formula  space group  method  electric field gradient (EFG) Vzz at lanthanum nuclei [×10²¹ V/m²]  asymmetry parameter of the electric field gradient at La  abs(CQ) for La [MHz]  position of the highest-frequency peak in the lanthanum NQR spectrum [MHz]  electric field gradient (EFG) Vzz at nickel nuclei [×10²¹ V/m²]  asymmetry parameter of the electric field gradient at Ni
La2YbNiPt2Pb3  Amm2  DFT (r2SCAN)  4.25  0.51  21.2  4.41  2.88  0.32